With ωB97X-D3(BJ), we obtain for the gas-phase silylation Cu(hfac)(vtms) + SiH4 → Cu(SiH3)(vtms) + Hhfac (Hhfac: hexafluoroacetylacetone (enol), hfac: hexafluoroacetylacetonate, vtms: vinyltrimethylsilane, SiC5H12) a length of the reacting Cu–O bond in the first reactant of 1.97 Å, a Mayer bond order in reactant 1 of the Cu–O bond involved in the reaction of 0.84, a net charge on the Cu atom in reactant 1 by Hirshfeld partitioning of 0.46 e, an internuclear distance of the reacting H–Si bond in the second reactant of 1.48 Å and a second-reactant Mayer bond order for the H–Si bond that undergoes reaction of 0.96.